1. monoclinic InGaO3 (C2/m), -1% uniaxial strain along [010]: PET-OMAD-S (machine-learned potential) E_strain 0.833 meV per atom, uniaxial tensile stress (negative in compression) -2.166 GPa
2. NbRuO4 (Cmmm), -0.5% biaxial strain in the (010) plane: r2SCAN E_strain 1.343 meV per atom, avg. in-plane stress (+ = tension) -3.434 GPa
3. ZrSn3S6Te2 (Cm), +3.6% biaxial strain in the (001) plane: PBE (remark: doubtful) E_strain 7.984 meV per atom
4. monoclinic Ti4CN3 (C2/m), under biaxial strain of +2.4% in the (001) plane, other dimensions fixed: GFN1-xTB (tight binding) E_strain 19.05 meV per atom, avg. in-plane stress (+ = tension) 11.85 GPa